Computed values

LAK gives GeSiC$_3$ (Cm) a density of states within about 0.4 eV of the Fermi level of 0.119 states/eV per atom. r2SCAN+SOC predicts that Zn$_2$Ca (P6$_3$/mmc) has a density of states within about 0.4 eV of the Fermi level of 0.421 states/eV per atom. PBEsol gives TlYNa$_2$Br$_6$ (R3) a calculated widest gap near the Fermi level of 3.679 eV and a calculated gap between filled and empty levels of 3.679 eV. r2SCAN+rVV10 predicts that Ni$_2$La$_3$N$_3$SbP (Cmcm) (remark: doubtful: it includes the strain energy of another functional's geometry) has a formation energy of -1.18 eV/atom. rev-vdW-DF2 predicts that Sn$_3$ZnMg$_4$(1 1 0) surface (P4/mmm) (slab thickness = 6.8 Å) has a density of states within about 0.2 eV of the Fermi level of 0.418 states/eV per atom. SOGGA predicts that the V$_{\mathrm{Pb}}^{0}$ defect in SnPb$_2$Se$_2$Te (P$\bar{3}$m1) (vs. pure elements, 24 atoms/cell) (remark: doubtful: it includes the strain energy of another functional's geometry) has a formation energy of 1.52 eV. r2SCAN predicts that Al$_3$Co$_2$Ti(1 1 0) surface (P4/mmm) (slab thickness = 6.0 Å) has a work function of 4.53 eV. HISS+SOC gives ZnMg$_2$SSe$_2$(1 0 0) surface (Cmc2$_1$) (slab thickness = 18.5 Å) a calculated smallest direct gap of 3.968 eV. PBEsol gives Zr$_6$Sc$_2$SO (Fm$\bar{3}$m) a calculated band gap of 0.00 eV. HISS predicts that Mo substituting for Cr in C11b Cr2Al (I4/mmm) (25% Mo) has a density of states within about 0.4 eV of the Fermi level of 0.402 states/eV per atom. r2SCAN predicts that the Al$_{\mathrm{Fe}}$ defect in fcc iron (Fm$\bar{3}$m) (1 in every 27 substituted) has a substitution energy of -0.85 eV. HISS+SOC predicts that the (0 0 1) surface of titanium monotelluride (TiTe) (Pnma) (slab thickness = 10.0 Å) has a work function of 4.11 eV.